DFT results

formula & symmetry & method & result \\
\hline
RbCoO2 & I-42d & r²SCAN & average altermagnetic (AM) splitting of opposite-spin bands 0.006 eV; stabilization energy of the best altermagnetic state over the best non-altermagnetic state 132.6 meV per magnetic atom \\
FeO(OH) & Fdd2 & r²SCAN & average altermagnetic (AM) splitting of opposite-spin bands 0.109 eV; stabilization energy of the best altermagnetic state over the best non-altermagnetic state 80.5 meV per magnetic atom \\
BaMnFe3O7 & Cc & r²SCAN+U & average altermagnetic (AM) splitting of opposite-spin bands 0.007 eV; maximum altermagnetic spin splitting 0.03 eV \\
FeOF & Pmn21 & r²SCAN & average altermagnetic (AM) splitting of opposite-spin bands 0.096 eV; stabilization energy of the best altermagnetic state over the best non-altermagnetic state 25.6 meV per magnetic atom \\